First-principles data

compound & symmetry & system & method & remark & E_f [eV] \\
\hline
RuCoAl2 & Pmm2 & neutral Ru vacancy (next to 8 Al), 24-atom cell, from the pure elements & r²SCAN+SOC & - & 1.61 \\
orthorhombic Mo₃VTe₈ & #44 & neutral vacant Mo site (site 2 of 2), 24 atoms per supercell, pure elements as reference & optB88-vdW & doubtful: it includes the strain energy of another functional's geometry & 1.86 \\